Computed values

Calculations on barium strontium indium oxide (BaSrIn2O6) (No. 225) with r²SCAN (remark: doubtful: the cell and its end members may not have kept one structure) yield a mixing energy relative to BaInO3 and SrInO3 in the Pm-3m structure of 3.824 meV atom⁻¹.